Simulation summary

formula & case & method & remark & result \\
\hline
GaAs (gallium arsenide) & Pd substitutional on Ga ($\mathrm{Pd_{Ga}}$), charge-state-specific ground-state geometry & r2SCAN & the spin is unsure & lowest principal value of the elastic dipole (positive if it expands the crystal) (charge -1, Fermi level at the valence band top) -2.8 eV; middle principal value of the elastic dipole (positive if it expands the crystal) (charge -1, Fermi level at the valence band top) -1.8 eV; highest principal value of the elastic dipole (positive if it expands the crystal) (charge -1, Fermi level at the valence band top) 5.0 eV \\
α-quartz germanium dioxide & interstitial Pd atom ($\mathrm{Pd_{i}}$), in the lowest-energy configuration along its migration path & r2SCAN & a rival form or path lies close; not checked against measurements & lowest principal value of the elastic dipole (positive if it expands the crystal) (charge 0) 2.6 eV; middle principal value of the elastic dipole (positive if it expands the crystal) (charge 0) 5.1 eV; highest principal value of the elastic dipole (positive if it expands the crystal) (charge 0) 8.6 eV \\